Within PBEsol with the coupling to phonons, PbInTe2 (space group R-3m) is found to have an electronic specific heat coefficient γ of 7.78 mJ/(mol K²).